First-principles data

Compound & Case & Theory & Remark & Result \\
\hline
acid dissociation [Hf(C$_{2}$O$_{4}$)(OH)$_{2}$(H$_{2}$O)$_{3}$] ⇌ [Hf(C$_{2}$O$_{4}$)(OH)$_{3}$(H$_{2}$O)]⁻ + H$_{2}$O + H⁺ in aqueous solution & ligand, in any protonation state: oxalate & ωB97M-V/SMD//B3LYP-D4 with 12 explicit outer waters plus a DLPNO-CCSD(T) correction found without them & the same calculation in ωB97M-V/SMD missed its lab check; the method's mean absolute error on like measurements is 1.9 log units & pKa value at 25 °C 7.0 \\
acid dissociation [Ru(OH)$_{3}$(H$_{2}$O)$_{3}$] ⇌ [Ru(OH)$_{4}$(H$_{2}$O)$_{2}$]⁻ + H⁺ in water & - & ωB97M-V/C-PCM//B3LYP-D4 with no outer waters and a literature proton hydration energy & the same calculation in ωB97M-V/SMD missed its lab check & pKa value at 25 °C 12.8 \\
acid–base equilibrium [Pd(NH$_{3}$)$_{2}$(H$_{2}$O)$_{2}$]²⁺ ⇌ H⁺ + [Pd(NH$_{3}$)$_{2}$(OH)(H$_{2}$O)]⁺ in aqueous medium & - & ωB97M-V/SMD//B3LYP-D4 with 12 explicit outer waters & this method missed its lab check; the method's mean absolute error on like measurements is 1.6 log units & pKa value at 25 °C 3.3; standard Gibbs free energy change for the reaction at 25 °C 18.6 kJ/mol \\
acid dissociation [Ge(HO$_{2}$)(OH)$_{3}$(H$_{2}$O)] ⇌ [Ge(HO$_{2}$)(OH)$_{4}$]⁻ + H⁺ in water & ligand, in any protonation state: peroxide & PBE0-D3(BJ)/SMD//B3LYP-D4 with 12 explicit outer waters & the same calculation in ωB97M-V/SMD missed its lab check; the method's mean absolute error on like measurements is 2.2 log units & pKa value at 25 °C 3.9 \\
acid ionization CH$_{3}$N$_{4}$⁺(aq) ⇌ H⁺(aq) + CH$_{2}$N$_{4}$(aq) & ligand, in any protonation state: tetrazolate & ωB97M-V/SMD//B3LYP-D4 with 12 explicit outer waters & the method's mean absolute error on like measurements is 1.1 log units & pKa value at 25 °C -1.7; standard Gibbs free energy change for the reaction at 25 °C -9.9 kJ/mol \\
C$_{3}$H$_{7}$NO$_{2}$S(aq) ⇌ H⁺(aq) + C$_{3}$H$_{6}$NO$_{2}$S⁻(aq) & ligand, in any protonation state: L-cysteinate & PBE0-D3(BJ)/SMD//B3LYP-D4 with no outer waters and a literature proton hydration energy & the same calculation in ωB97M-V/SMD missed its lab check; the method's mean absolute error on like measurements is 3.8 log units & pKa value at 25 °C 11.6 \\
the aqueous equilibrium C3H8NO2⁺ ⇌ C3H7NO2 + H⁺ & ligand, in any protonation state: L-alaninate & ωB97M-V/SMD//B3LYP-D4 with 12 explicit outer waters plus a DLPNO-CCSD(T) correction found without them & the method's mean absolute error on like measurements is 1.0 log units & pKa value at 25 °C 2.1 \\
the aqueous equilibrium [RuF3(H2O)3] ⇌ [RuF3(OH)(H2O)2]⁻ + H⁺ & - & LC-ωPBE-D3(BJ)/SMD//B3LYP-D4 with no outer waters and a literature proton hydration energy & the same calculation in ωB97M-V/SMD missed its lab check; the method's mean absolute error on like measurements is 4.1 log units & pKa value at 25 °C 8.0 \\
acid–base equilibrium [Co(C$_{2}$H$_{8}$N$_{2}$)(H$_{2}$O)$_{4}$]²⁺ ⇌ H⁺ + [Co(C$_{2}$H$_{8}$N$_{2}$)(OH)(H$_{2}$O)$_{3}$]⁺ in aqueous medium & ligand, in any protonation state: ethylenediamine & PBE0-D3(BJ)/SMD//B3LYP-D4 with 12 explicit outer waters & the same calculation in ωB97M-V/SMD missed its lab check; the method's mean absolute error on like measurements is 2.2 log units & pKa value at 25 °C 9.5 \\
the aqueous equilibrium [Ga(C2H7O7P2)(H2O)4]²⁺ ⇌ [Ga(C2H6O7P2)(H2O)4]⁺ + H⁺ & ligand, in any protonation state: 1-hydroxyethane-1,1-diphosphonate & r2SCAN-D4/SMD//B3LYP-D4 with 12 explicit outer waters & the same calculation in ωB97M-V/SMD missed its lab check; the method's mean absolute error on like measurements is 2.6 log units & pKa value at 25 °C -2.7 \\
reaction [Pb(H$_{2}$O)$_{6}$]²⁺ ⇌ [Pb(OH)(H$_{2}$O)$_{4}$]⁺ + H$_{2}$O + H⁺ in aqueous solution & - & PBE0-D3(BJ)/SMD//B3LYP-D4 with no outer waters and a literature proton hydration energy & the same calculation in ωB97M-V/SMD missed its lab check; the method's mean absolute error on like measurements is 4.1 log units & pKa value at 25 °C 7.4 \\
the aqueous equilibrium [BF2(OH)(H2O)] ⇌ [BF2(OH)2]⁻ + H⁺ & - & ωB97M-V/SMD//B3LYP-D4 with 12 explicit outer waters plus a DLPNO-CCSD(T) correction found without them & the same calculation in ωB97M-V/SMD missed its lab check; the method's mean absolute error on like measurements is 1.9 log units & pKa value at 25 °C 3.0 \\
aqueous deprotonation step [MoO(O$_{2}$)$_{2}$(OH)]⁻ → [MoO$_{2}$(O$_{2}$)$_{2}$]²⁻ + H⁺ & ligand, in any protonation state: peroxide & DLPNO-CCSD(T)/CBS//B3LYP-D4 plus ωB97M-V/SMD solvation with no outer waters and a literature proton hydration energy & the same calculation in ωB97M-V/SMD missed its lab check; the method's mean absolute error on like measurements is 4.4 log units & pKa value at 25 °C 13.1 \\
aqueous deprotonation step [TaOCl(OH)$_{3}$(H$_{2}$O)]⁻ → [TaOCl(OH)$_{4}$]²⁻ + H⁺ & - & ωB97M-V/C-PCM//B3LYP-D4 with no outer waters and a literature proton hydration energy & the same calculation in ωB97M-V/SMD missed its lab check & pKa value at 25 °C 7.9 \\
acid–base equilibrium [TiO(C$_{2}$H$_{4}$O$_{2}$)(H$_{2}$O)$_{4}$]²⁺ ⇌ H⁺ + [TiO(C$_{2}$H$_{3}$O$_{2}$)(H$_{2}$O)$_{4}$]⁺ in aqueous medium & ligand, in any protonation state: acetate & ωB97M-V/C-PCM//B3LYP-D4 with no outer waters and a literature proton hydration energy & the same calculation in ωB97M-V/SMD missed its lab check & pKa value at 25 °C -12.2 \\
acid–base equilibrium [Zn(C$_{2}$H$_{3}$N$_{3}$)(H$_{2}$O)$_{5}$]²⁺ ⇌ H⁺ + [Zn(C$_{2}$H$_{2}$N$_{3}$)(H$_{2}$O)$_{5}$]⁺ in aqueous medium & ligand, in any protonation state: 1,2,4-triazole & ωB97M-V/SMD//B3LYP-D4 with 12 explicit outer waters plus a DLPNO-CCSD(T) correction found without them & the same calculation in ωB97M-V/SMD missed its lab check; the method's mean absolute error on like measurements is 1.9 log units & pKa value at 25 °C 8.4 \\
the aqueous equilibrium [AlF3(H2O)3] ⇌ [AlF3(OH)]⁻ + 2 H2O + H⁺ & - & ωB97M-V/SMD//B3LYP-D4 with no outer waters and a literature proton hydration energy & this method missed its lab check; the method's mean absolute error on like measurements is 4.1 log units & pKa value at 25 °C -0.7; standard Gibbs free energy change for the reaction at 25 °C -3.9 kJ/mol \\
the aqueous equilibrium [SrF(H2O)7]⁺ ⇌ [SrF(OH)(H2O)6] + H⁺ & - & PBE0-D3(BJ)/SMD//B3LYP-D4 with 12 explicit outer waters & the same calculation in ωB97M-V/SMD missed its lab check; the method's mean absolute error on like measurements is 2.2 log units & pKa value at 25 °C 11.9 \\
the aqueous equilibrium C2H3O2S⁻ ⇌ C2H2O2S²⁻ + H⁺ & ligand, in any protonation state: thioglycolate & ωB97M-V/SMD//B3LYP-D4 with 12 explicit outer waters plus a DLPNO-CCSD(T) correction found without them & the method's mean absolute error on like measurements is 1.0 log units & pKa value at 25 °C 8.4 \\
aqueous equilibrium C10H18N2O8²⁺ ⇌ C10H17N2O8⁺ + H⁺ & ligand, in any protonation state: ethylenediaminetetraacetate & PBE0-D3(BJ)/SMD//B3LYP-D4 with 12 explicit outer waters & the method's mean absolute error on like measurements is 1.6 log units & pKa value at 25 °C -2.3 \\
the aqueous equilibrium [Ce(C6H5O2)(H2O)7]²⁺ ⇌ [Ce(C6H4O2)(H2O)6]⁺ + H2O + H⁺ & ligand, in any protonation state: catecholate & ωB97M-V/SMD//B3LYP-D4 with 12 explicit outer waters & this method missed its lab check; the method's mean absolute error on like measurements is 1.6 log units & pKa value at 25 °C 7.1; standard Gibbs free energy change for the reaction at 25 °C 40.3 kJ/mol \\
aqueous deprotonation step [TaOF$_{3}$(OH)(H$_{2}$O)]⁻ → [TaOF$_{3}$(OH)$_{2}$]²⁻ + H⁺ & - & ωB97M-V/SMD//B3LYP-D4 with no outer waters and a literature proton hydration energy & this method missed its lab check; the method's mean absolute error on like measurements is 4.1 log units & pKa value at 25 °C 8.7; standard Gibbs free energy change for the reaction at 25 °C 49.6 kJ/mol \\
acid–base equilibrium [Mn(NH$_{2}$OH)(H$_{2}$O)$_{5}$]²⁺ ⇌ H⁺ + [Mn(NH$_{2}$OH)(OH)(H$_{2}$O)$_{4}$]⁺ in aqueous medium & ligand, in any protonation state: hydroxylamine & PBE0-D3(BJ)/SMD//B3LYP-D4 with 12 explicit outer waters & the same calculation in ωB97M-V/SMD missed its lab check; the method's mean absolute error on like measurements is 2.2 log units & pKa value at 25 °C 6.9 \\
acid ionization C$_{2}$H$_{4}$N$_{3}$⁺(aq) ⇌ H⁺(aq) + C$_{2}$H$_{3}$N$_{3}$(aq) & ligand, in any protonation state: 1,2,4-triazole & ωB97M-V/SMD//B3LYP-D4 with 12 explicit outer waters plus a DLPNO-CCSD(T) correction found without them & the method's mean absolute error on like measurements is 1.0 log units & pKa value at 25 °C 2.5 \\